Computed values

diffusion of the pair of substitutional W and a vacancy on Ti sites along the (131) twin boundary in C54 TiSi2 (with a the shortest axis and c the longest) was studied in r2SCAN meta-GGA (remark: not checked against measurements; a lower path may exist), where its migration barrier (along [10-1]) equals 4.99 eV, its migration barrier in the easiest direction minus the bulk's equals -0.62 eV and its migration barrier in the easiest direction minus the bulk's, plus the segregation energy equals -1.72 eV.
an isolated slab with 6 metal-atom layers built from bulk P21/c Hf0.5Zr0.5O2 in the (001) orientation (Hf and Zr in alternate planes, 2×1 cell, bare, doped with 1 Sr for Hf and 1 O vacancy per 53 Å² cell, dopants in the middle layers) was studied in r²SCAN on r²SCAN+rVV10 geometries (remark: not checked against measurements), where its solution energy (taking up rock-salt SrO and giving off monoclinic HfO2) equals 1.165 eV per Sr.
Br_{i} diffusion in platinum dialuminide (Fm-3m) (at rest Br takes a site of Pt and pushes that atom out) was studied in r²SCAN+rVV10 on rescaled r²SCAN geometries (remark: not checked against measurements; the lowest interstitial has a host atom off its site, which may take a high barrier to reach; in the undisturbed crystal it would dissolve less, bind to vacancies much more strongly and perhaps move faster; reaching this path from the most stable site may cost more), where its migration barrier for diffusion in three dimensions (without zero-point energy) equals 2.76 eV and its migration barrier for diffusion in three dimensions (with zero-point energy from r2SCAN) equals 2.76 eV.
Within HSE06 on r²SCAN geometries, La_i in amorphous SrTiO3 (charge +3, mean over cells) (remark: not checked against measurements; a learned potential made the glass; a lower path may be missing) is found to have a barrier to migrate 10 Å from its lowest site of 4.47 eV.
a single Rh adatom on monolayer MoSe2 was studied in transition-state theory on HSE06//r²SCAN+rVV10 with r²SCAN+rVV10's prefactor (remark: the same calculation in r2SCAN+rVV10 missed its lab check on barriers), where its rate per path of hopping in the easiest direction (25 °C) equals 63 s⁻¹, its rate per path of hopping in the easiest direction (100 °C) equals 11000 s⁻¹, its rate per path of hopping in the easiest direction (250 °C) equals 4e+06 s⁻¹ and its rate per path of hopping in the easiest direction (400 °C) equals 1e+08 s⁻¹.
Within r2SCAN meta-GGA, a complex of a C-for-O substitution and a Mg-for-Al substitution in alpha-aluminum oxide (R-3c) (charge 0, C1 symmetry, atom: the defect's C, with 1 O and 3 Al as neighbours) is found to have an on-site force constant (stiffest axis, with all other atoms held) of 32.0 eV/Å², an on-site force constant (middle axis, with all other atoms held) of 15.3 eV/Å² and an on-site force constant (softest axis, with all other atoms held) of 11.6 eV/Å².
Within transition-state theory on rev-vdW-DF2//r²SCAN+rVV10, the reaction O-H* + SiCl4 + MeNH2 → O-SiCl3* + MeNH2·HCl (first ligand exchange) on α-cristobalite SiO2(101) surface with 4.9 single silanol groups/nm² (1.63 nm² cell) (remark: r2SCAN+rVV10 missed its lab check on barriers) is found to have a log10 of the rate constant of crossing the barrier in s⁻¹ (from the adsorbed state, 100 °C) of 5.8, a log10 of the rate constant of crossing the barrier in s⁻¹ (from the adsorbed state, 200 °C) of 6.9, a log10 of the rate constant of crossing the barrier in s⁻¹ (from the adsorbed state, 300 °C) of 7.7 and a log10 of the rate constant of crossing the barrier in s⁻¹ (from the adsorbed state, 400 °C) of 8.2.
An N atom (bonded to 3 Si at 1.72 to 1.79 Å; 4.8 Å from the defect's centre; 5.3 Å into the amorphous Si3N4 from the interface at the N face (000-1) of GaN) at an N vacancy (charge +1; 5.1 Å into the amorphous Si3N4 from the interface at the Ga face (0001) of GaN) in a stack of slab of GaN with Si3N4-covered polar faces was studied in r²SCAN ΔSCF on HSE06 geometries (remark: atoms' shifts narrowly missed their lab check; one small model of the interface; includes a wider rearrangement of the stack; atoms move off their sites; a lower structure may be missing), where its core-level N 1s binding-energy shift (relative to the same atom without the defect) equals 0.11 eV.
Within HISS, interstitial H in amorphous In-Sn-Zn oxide (In:Sn:Zn = 4:1:1) (mean over sites, Fermi level at the conduction band minimum, against ½H2) (remark: a learned potential made the glass; not checked against measurements) is found to have a formation energy (charge +1) of -0.85 eV and a formation energy (charge -1, counting only the hydride at -1) of 1.14 eV.
Within HSE06 hybrid DFT, Al on Ge's site next to N on O's site in rutile GeO2 (P42/mnm) (charge +1, spin 1/2, about C1 symmetry, nucleus: Ge with 6 O at 1.82 to 2.03 Å, 2.78 Å from the atom with the most spin) (remark: this charge is never the stable one) is found to have a quadrupole coupling eQVzz/h of ⁷³Ge of 22.8 MHz, a field-gradient asymmetry η of 0.53, a net spin on the atom (in its Voronoi cell) of 0.009 electrons, a net s spin on the atom (in its PAW sphere) of 0.002 electrons, a net p spin on the atom (in its PAW sphere) of 0.005 electrons and a net d spin on the atom (in its PAW sphere) of 0.002 electrons.
Within DD-PBE0 on HSE06 geometries, a complex of a Mg-for-Hf substitution and a Ta-for-Hf substitution in HZO (Pc) (polar orthorhombic phase, Hf and Zr in alternate (001) planes, charge 0, spin 1/2, about C1 symmetry, nucleus: Zr with 7 O at 2.02 to 2.28 Å, 2.28 Å from the atom with the most spin) (remark: the isotropic part lacks core polarization) is found to have an axial ⁹¹Zr hyperfine coupling b (A∥ = a + 2b) of -0.20 MHz.
Within r2SCAN meta-GGA, a Ga atom (bonded to 5 O; to 4 O without the defect; 3.12 Å from the defect) at an O vacancy holding one H (charge +1; as H on metal; the missing O was bonded to 2 Ga and 1 Zn; nearest metals Zn at 1.6 Å, Ga at 1.7 Å, Ga at 3.1 Å, Ga at 3.1 Å and Ga at 3.3 Å) in amorphous mixed oxide of indium, gallium and zinc in the atomic proportions 1:4:1 (remark: not checked against measurements; a learned potential made the glass; without the cell's charged background, about 0.2 eV higher per unit of positive charge; with the core hole its sign may differ) is found to have an initial-state Ga 1s binding-energy shift (relative to its element's mean in the defect-free film) of 0.04 eV and an initial-state Ga 1s binding-energy shift (relative to the same atom without the defect) of 0.04 eV.